Simulation summary

## Mn substituted on the Sc site at the Al3Sc (L1₂) Σ3 (112)[1-10] symmetric tilt boundary, 1.22 solute atoms per nm²
PBEsol results
μ(Mn solute): 2.22 μ_B

## Mn_Co at the Σ3 (112)[1-10] STGB in fluorite-type CoSi2, 0.96 solute atoms per nm²
PBEsol results
μ(Mn solute): 1.30 μ_B

## Mn at the Σ3 (111)[1-10] symmetric tilt grain boundary (coherent twin) in fcc Ir, substituting for Ir, 1.3 solute atoms per nm²
PBEsol results
μ(Mn solute): 2.63 μ_B